Crystal	Space group	System	Functional	Remark	Result
a-Ta2O5 with a surface OH coverage of 4.7 per nm²	-	reaction MoCl5 → MoCl4* + Cl* at a full inhibitor layer of butanethiol (bound by BuSH + OH* → C4H9S* + H2O; 3.1 per nm²), 1.27 nm² cell	rev-vdW-DF2//r²SCAN+rVV10	not checked against measurements; an unconfirmed saddle; one patch of a glass that a learned potential made; the slab has a lower form	activation barrier (from the adsorbed state) 1.22 eV
ZrHfO4	Pc, #7	substitutional gallium impurity at the hafnium site, polar orthorhombic phase, Hf and Zr in alternate (001) planes, charge -2, spin 1/2, about C1 symmetry, nucleus: O with 1 Hf at 2.01 Å, 1 Zr at 2.10 Å and 1 Ga at 2.12 Å, 2.12 Å from the atom with the most spin	r²SCAN on HSE06 geometries	this charge is never the stable one	quadrupole coupling eQVzz/h of ¹⁷O 1.93 MHz; net spin on the atom (in its Voronoi cell) 0.046 electrons